Computed values

| Formula | System | Functional | Remark | Result |
|---|---|---|---|---|
| H diffusion along the coincidence interface of Mo(110) with Si-terminated 3C-SiC(111) | matched at 6:5 surface cells, rotated by 19.5°, SiC strained by 2.3% and 0.2% | r2SCAN | this method missed its lab check; an idealized interface | activation energy for diffusion along [-111] (including any defect formation energy) 0.49 eV; activation energy for diffusion along [1-12] (including any defect formation energy) 0.49 eV; activation energy in the easiest direction minus the bulk value 0.32 eV; segregation-corrected activation energy difference, Q_gb + E_seg − Q_bulk (easiest direction) -0.43 eV |
| amorphous In-Ga-O with In:Ga = 1:2 | O atom (bonded to 1 In and 3 Ga; to 3 Ga without the defect; 3.61 Å from the defect) at an O vacancy holding two H (charge +2; as one H on metal and a hydroxyl; the missing O was bonded to 2 In and 1 Ga; nearest metals Ga at 1.9 Å, In at 2.3 Å, In at 2.4 Å, In at 3.4 Å and Ga at 3.5 Å) | r2SCAN | such values missed their lab check; a learned potential made the glass; includes a lasting rearrangement of the glass | nuclear quadrupole coupling constant C_Q of ¹⁷O -5.42 MHz; asymmetry parameter η of the electric field gradient tensor 0.70 |
| adsorbate-free β-phase Ga2O3(010) | ordered monolayer of the sulfonic acid C4H10O3S (R-SO3H → RSO3* + H*, R = butyl, H* on a surface anion), 2.91 molecules per nm², 2 per cell | optB88-vdW on rev-vdW-DF2 geometries | this kind of calculation missed its lab check; such changes were mostly too negative | coating-induced vacuum level shift without band bending -0.48 eV |
| Si0.5Ge0.5(100) with OH at each dimer's Si site and H at its Ge site, arranged on alternate sides of the dimer row | band of the Ge-H stretch of GeH bonded to three Si (one mode per cell) at the reacting site after the step O-H* + MoO2Cl2 → O-MoO2Cl* + HCl, 1.2 nm² cell | PBEsol | one random arrangement of the alloy; the product may have lower forms | harmonic frequency ω 2032 cm^-1 |